Computed values

- orthorhombic TiMo6 (space group Fmmm, #69), biaxial ε∥ = -2.4%, (010) plane: SevenNet-l3i5 (machine-learned potential) energy relative to the unstrained cell 13.47 meV/atom, mean in-plane stress, positive in tension -6.022 GPa